DFT results

1. [Co(CH3O3S)(H2O)5]⁺ in aqueous solution, octahedral, quartet, ligand bound by 1 sulfuryl O; ligand, in any protonation state: methanesulfonate: ωB97M-V/SMD//B3LYP-D4 with no outer waters q_IAO(Co) 1.43 e, intrinsic atomic orbital charge on the methanesulfonate ligand -0.78 e, ⟨q_IAO⟩ of the H₂O ligands 0.07 e, most positive IAO partial charge among the hydrogen atoms 0.436 e, spin density condensed to the cobalt atom 2.80
2. [Co(C2H7NO)(OH)(H2O)3]⁺ in aqueous solution, octahedral, quartet, ligand bound by 1 alcohol OH and 1 amine N, protonated at coordinated alcohol O; ligand, in any protonation state: ethanolamine: ωB97M-V/SMD//B3LYP-D4 with no outer waters q_IAO(Co) 1.37 e, intrinsic atomic orbital charge on the ethanolamine ligand 0.20 e, ⟨q_IAO⟩ of the H₂O ligands 0.07 e, OH ligand charge (IAO) -0.79 e, most positive IAO partial charge among the hydrogen atoms 0.429 e, spin density condensed to the cobalt atom 2.76
3. dication [Co(NO3)(H2O)5]²⁺ in water, octahedral, singlet, ligand bound by 1 O; ligand, in any protonation state: nitrate: ωB97M-V/SMD//B3LYP-D4 with no outer waters q_IAO(Co) 1.51 e, partial charge of the coordinated NO3 group in the intrinsic atomic orbital basis -0.64 e, ⟨q_IAO⟩ of the H₂O ligands 0.22 e, most positive IAO partial charge among the hydrogen atoms 0.459 e
4. dication [Co(C2H7NO)(H2O)4]²⁺ in water, octahedral, quartet, ligand bound by 1 alcohol OH and 1 amine N, protonated at coordinated alcohol O; ligand, in any protonation state: ethanolamine: ωB97M-V/SMD//B3LYP-D4 with no outer waters q_IAO(Co) 1.41 e, intrinsic atomic orbital charge on the ethanolamine ligand 0.23 e, ⟨q_IAO⟩ of the H₂O ligands 0.09 e, most positive IAO partial charge among the hydrogen atoms 0.435 e, spin density condensed to the cobalt atom 2.79
5. [CoF(H2O)5]⁺ in aqueous solution, oct., spin mult. 4: ωB97M-V/SMD//B3LYP-D4 with no outer waters q_IAO(Co) 1.44 e, IAO charge q(F) of the ligand atom -0.84 e, ⟨q_IAO⟩ of the H₂O ligands 0.08 e, most positive IAO partial charge among the hydrogen atoms 0.433 e, spin density condensed to the cobalt atom 2.80
6. dication [Co(C4H13N3)(H2O)3]²⁺ in water, octahedral, quartet, ligand bound by 3 amine N; ligand, in any protonation state: diethylenetriamine: ωB97M-V/SMD//B3LYP-D4 with no outer waters q_IAO(Co) 1.37 e, intrinsic atomic orbital charge on the diethylenetriamine ligand 0.39 e, ⟨q_IAO⟩ of the H₂O ligands 0.08 e, most positive IAO partial charge among the hydrogen atoms 0.434 e, spin density condensed to the cobalt atom 2.76
7. aqueous [Co(NH3)4(H2O)2]³⁺, octahedral, singlet: ωB97M-V/SMD//B3LYP-D4 with no outer waters q_IAO(Co) 1.36 e, average IAO charge per NH3 ligand 0.32 e, ⟨q_IAO⟩ of the H₂O ligands 0.19 e, most positive IAO partial charge among the hydrogen atoms 0.450 e
8. [Co(C6H4O2)2]²⁻ anion in water, distorted tetrahedral, quartet, ligand bound by 4 phenolic O; ligand, in any protonation state: catecholate: ωB97M-V/SMD//B3LYP-D4 with no outer waters q_IAO(Co) 1.35 e, mean intrinsic atomic orbital charge per catecholate ligand -1.67 e, spin density condensed to the cobalt atom 2.73
9. [CoCl(H2O)5]⁺ in aqueous solution, oct., spin mult. 4: ωB97M-V/SMD//B3LYP-D4 with no outer waters q_IAO(Co) 1.39 e, IAO charge q(Cl) of the ligand atom -0.80 e, ⟨q_IAO⟩ of the H₂O ligands 0.08 e, most positive IAO partial charge among the hydrogen atoms 0.434 e, spin density condensed to the cobalt atom 2.79
10. neutral complex [Co(C4H4O4)(H2O)5] in water, octahedral, quartet, ligand bound by 1 carboxyl O; ligand, in any protonation state: succinate: ωB97M-V/SMD//B3LYP-D4 with no outer waters q_IAO(Co) 1.42 e, intrinsic atomic orbital charge on the succinate ligand -1.60 e, ⟨q_IAO⟩ of the H₂O ligands 0.03 e, most positive IAO partial charge among the hydrogen atoms 0.433 e, spin density condensed to the cobalt atom 2.80
11. dication [Co(H2PO4)(H2O)5]²⁺ in water, octahedral, singlet, ligand bound by 1 phosphoryl O, protonated at phosphoryl O ×2; ligand, in any protonation state: phosphate: ωB97M-V/SMD//B3LYP-D4 with no outer waters q_IAO(Co) 1.51 e, partial charge of the coordinated H2PO4 group in the intrinsic atomic orbital basis -0.55 e, ⟨q_IAO⟩ of the H₂O ligands 0.21 e, most positive IAO partial charge among the hydrogen atoms 0.456 e
12. neutral complex [CoF3(H2O)3] in water, singlet octahedral complex: ωB97M-V/SMD//B3LYP-D4 with no outer waters q_IAO(Co) 1.59 e, ⟨q_IAO⟩ of the F ligands -0.72 e, ⟨q_IAO⟩ of the H₂O ligands 0.19 e, most positive IAO partial charge among the hydrogen atoms 0.445 e
13. neutral complex [Co(SO3)(H2O)5] in water, octahedral, quartet, ligand bound by 1 O; ligand, in any protonation state: sulfite: ωB97M-V/SMD//B3LYP-D4 with no outer waters q_IAO(Co) 1.40 e, partial charge of the coordinated SO3 group in the intrinsic atomic orbital basis -1.57 e, ⟨q_IAO⟩ of the H₂O ligands 0.03 e, most positive IAO partial charge among the hydrogen atoms 0.433 e, spin density condensed to the cobalt atom 2.79
14. aqueous species Co(C4H3O6)(H2O)3⁻, octahedral, quartet, ligand bound by 1 alcohol O, 1 alcohol OH and 1 carboxyl O, protonated at coordinated alcohol O; ligand, in any protonation state: L-tartrate: ωB97M-V/SMD//B3LYP-D4 with no outer waters q_IAO(Co) 1.38 e, intrinsic atomic orbital charge on the L-tartrate ligand -2.57 e, ⟨q_IAO⟩ of the H₂O ligands 0.06 e, most positive IAO partial charge among the hydrogen atoms 0.436 e, spin density condensed to the cobalt atom 2.76
15. [Co(C2H2N3)(H2O)5]⁺ in aqueous solution, octahedral, quartet, ligand bound by 1 ring N; ligand, in any protonation state: 1,2,3-triazole: ωB97M-V/SMD//B3LYP-D4 with no outer waters q_IAO(Co) 1.41 e, intrinsic atomic orbital charge on the 1,2,3-triazole ligand -0.74 e, ⟨q_IAO⟩ of the H₂O ligands 0.07 e, most positive IAO partial charge among the hydrogen atoms 0.435 e, spin density condensed to the cobalt atom 2.79
16. aqueous [CoI(H2O)5]⁺, octahedral, quartet: ωB97M-V/SMD//B3LYP-D4 with no outer waters q_IAO(Co) 1.37 e, IAO charge q(I) of the ligand atom -0.79 e, ⟨q_IAO⟩ of the H₂O ligands 0.08 e, most positive IAO partial charge among the hydrogen atoms 0.435 e, spin density condensed to the cobalt atom 2.79
17. aqueous [CoCl2(H2O)4], octahedral, quartet: ωB97M-V/SMD//B3LYP-D4 with no outer waters q_IAO(Co) 1.35 e, ⟨q_IAO⟩ of the Cl ligands -0.82 e, ⟨q_IAO⟩ of the H₂O ligands 0.07 e, most positive IAO partial charge among the hydrogen atoms 0.429 e, spin density condensed to the cobalt atom 2.78
18. [Co(NH3)2(H2O)4]³⁺ complex in water, singlet octahedral complex: ωB97M-V/SMD//B3LYP-D4 with no outer waters q_IAO(Co) 1.44 e, average IAO charge per NH3 ligand 0.36 e, ⟨q_IAO⟩ of the H₂O ligands 0.21 e, most positive IAO partial charge among the hydrogen atoms 0.457 e
19. [Co(OH)4]²⁻ anion in water, tetrahedral, quartet: ωB97M-V/SMD//B3LYP-D4 with no outer waters q_IAO(Co) 1.34 e, IAO charge per coordinated OH group (avg.) -0.84 e, most positive IAO partial charge among the hydrogen atoms 0.358 e, spin density condensed to the cobalt atom 2.74
20. [CoCl3(OH)]²⁻ anion in water, tetrahedral, quartet: ωB97M-V/SMD//B3LYP-D4 with no outer waters q_IAO(Co) 1.25 e, ⟨q_IAO⟩ of the Cl ligands -0.82 e, OH ligand charge (IAO) -0.80 e, most positive IAO partial charge among the hydrogen atoms 0.365 e, spin density condensed to the cobalt atom 2.73
21. [Co(C2H3N4)(H2O)5]⁺ in aqueous solution, octahedral, quartet, ligand bound by 1 ring N; ligand, in any protonation state: 3-amino-1,2,4-triazole: ωB97M-V/SMD//B3LYP-D4 with no outer waters q_IAO(Co) 1.41 e, intrinsic atomic orbital charge on the 3-amino-1,2,4-triazole ligand -0.66 e, ⟨q_IAO⟩ of the H₂O ligands 0.05 e, most positive IAO partial charge among the hydrogen atoms 0.434 e, spin density condensed to the cobalt atom 2.79
22. dication [Co(OH)(H2O)5]²⁺ in water, singlet octahedral complex: ωB97M-V/SMD//B3LYP-D4 with no outer waters q_IAO(Co) 1.50 e, OH ligand charge (IAO) -0.52 e, ⟨q_IAO⟩ of the H₂O ligands 0.21 e, most positive IAO partial charge among the hydrogen atoms 0.453 e
23. [Co(C4H4NO2)(H2O)5]⁺ in aqueous solution, octahedral, quartet, ligand bound by 1 amide N; ligand, in any protonation state: succinimidate: ωB97M-V/SMD//B3LYP-D4 with no outer waters q_IAO(Co) 1.41 e, intrinsic atomic orbital charge on the succinimidate ligand -0.65 e, ⟨q_IAO⟩ of the H₂O ligands 0.05 e, most positive IAO partial charge among the hydrogen atoms 0.432 e, spin density condensed to the cobalt atom 2.79
24. dication [Co(C2H3O2)(H2O)5]²⁺ in water, octahedral, singlet, ligand bound by 1 carboxyl O; ligand, in any protonation state: acetate: ωB97M-V/SMD//B3LYP-D4 with no outer waters q_IAO(Co) 1.50 e, intrinsic atomic orbital charge on the acetate ligand -0.50 e, ⟨q_IAO⟩ of the H₂O ligands 0.20 e, most positive IAO partial charge among the hydrogen atoms 0.455 e
25. neutral complex [Co(NO3)2(H2O)3] in water, distorted pentagonal bipyramidal, quartet, ligand bound by 4 O; ligand, in any protonation state: nitrate: ωB97M-V/SMD//B3LYP-D4 with no outer waters q_IAO(Co) 1.42 e, mean IAO partial charge per coordinated NO3 -0.84 e, ⟨q_IAO⟩ of the H₂O ligands 0.09 e, most positive IAO partial charge among the hydrogen atoms 0.435 e, spin density condensed to the cobalt atom 2.79
26. aqueous [CoF5(H2O)]²⁻, octahedral, singlet: ωB97M-V/SMD//B3LYP-D4 with no outer waters (remark: a species may have a lower form) q_IAO(Co) 1.63 e, ⟨q_IAO⟩ of the F ligands -0.75 e, intrinsic atomic orbital (IAO) charge of the aqua ligand 0.14 e, most positive IAO partial charge among the hydrogen atoms 0.430 e
27. [CoCl2(H2O)4]⁺ in aqueous solution, singlet octahedral complex: ωB97M-V/SMD//B3LYP-D4 with no outer waters (remark: a closed shell was kept, though an open one is lower) q_IAO(Co) 1.36 e, ⟨q_IAO⟩ of the Cl ligands -0.59 e, ⟨q_IAO⟩ of the H₂O ligands 0.21 e, most positive IAO partial charge among the hydrogen atoms 0.449 e
28. [Co(P2O7)(H2O)4]²⁻ anion in water, octahedral, quartet, ligand bound by 2 phosphoryl O; ligand, in any protonation state: pyrophosphate: ωB97M-V/SMD//B3LYP-D4 with no outer waters q_IAO(Co) 1.41 e, partial charge of the coordinated P2O7 group in the intrinsic atomic orbital basis -3.51 e, ⟨q_IAO⟩ of the H₂O ligands 0.02 e, most positive IAO partial charge among the hydrogen atoms 0.431 e, spin density condensed to the cobalt atom 2.79
29. [CoCl(OH)(H2O)4]⁺ in aqueous solution, singlet octahedral complex: ωB97M-V/SMD//B3LYP-D4 with no outer waters (remark: a closed shell was kept, though an open one is lower; a species may have a lower form) q_IAO(Co) 1.40 e, IAO charge q(Cl) of the ligand atom -0.58 e, OH ligand charge (IAO) -0.55 e, ⟨q_IAO⟩ of the H₂O ligands 0.18 e, most positive IAO partial charge among the hydrogen atoms 0.445 e
30. [Co(NH3)3(H2O)3]³⁺ complex in water, singlet octahedral complex: ωB97M-V/SMD//B3LYP-D4 with no outer waters (remark: a species may have a lower form) q_IAO(Co) 1.39 e, average IAO charge per NH3 ligand 0.35 e, ⟨q_IAO⟩ of the H₂O ligands 0.19 e, most positive IAO partial charge among the hydrogen atoms 0.451 e
31. aqueous [Co(C6H6O7)(H2O)3], octahedral, quartet, ligand bound by 1 alcohol OH and 2 carboxyl O, protonated at carboxyl O and coordinated alcohol O; ligand, in any protonation state: citrate: ωB97M-V/SMD//B3LYP-D4 with no outer waters q_IAO(Co) 1.41 e, intrinsic atomic orbital charge on the citrate ligand -1.66 e, ⟨q_IAO⟩ of the H₂O ligands 0.09 e, most positive IAO partial charge among the hydrogen atoms 0.434 e, spin density condensed to the cobalt atom 2.78
32. aqueous [CoF3(OH)(H2O)2]⁻, octahedral, singlet: ωB97M-V/SMD//B3LYP-D4 with no outer waters (remark: a species may have a lower form) q_IAO(Co) 1.56 e, ⟨q_IAO⟩ of the F ligands -0.74 e, ⟨q_IAO⟩ of the H₂O ligands 0.14 e, OH ligand charge (IAO) -0.61 e, most positive IAO partial charge among the hydrogen atoms 0.433 e